Calculated properties

Task: estimate the PBE+D4 result for tridymite-type aluminum orthophosphate (space group P6$_3$mc, no. 186) (+2.4% (0001) biaxial strain).
Answer: average electron effective mass 0.59 m₀

Task: estimate the GGA-PBE result for nordenskiöldine (CaB$_2$SnO$_6$) (-1% (10$\bar{1}$0) biaxial strain).
Answer: average electron effective mass 0.71 m₀